Simulation summary

Compound  Space group  Case  Theory  Calculated energy band gap [eV]  observed
LaPtSi  I4₁md, No. 109  -0.5% (001) biaxial strain  SCAN+rVV10  0.00  unstrained LaPtSi (tI12, I41md): band gap = 0 eV (a metal, no gap)